Calculated properties

With r2SCAN, we obtain for the F-decorated Σ9 (221)[1-10] symmetric tilt grain boundary in fcc Rh (substitutional solute on the Rh site, 1.15 atoms nm⁻²) a minimum F-Rh internuclear distance of 2.05 angstrom, a Bader-analysis charge state of the fluorine solute (negative = electrons gained) of -0.68 e and a Δδ_n (normal expansion, relative to clean GB) of -0.03 angstrom.